{"compound": "H_i in a-In-Ga-Zn-O (In:Ga:Zn = 1:3:6)", "system": "154-atom cell, configuration 1", "method": "r2SCAN + transition-state theory", "remark": "a learned potential made the glass; not checked against measurements", "ratio of proton to deuteron diffusion coefficients at 100 °C": 2.9, "ratio of proton to deuteron diffusion coefficients at 200 °C": 2.4, "ratio of proton to deuteron diffusion coefficients at 300 °C": 2.1, "ratio of proton to deuteron diffusion coefficients at 400 °C": 1.8}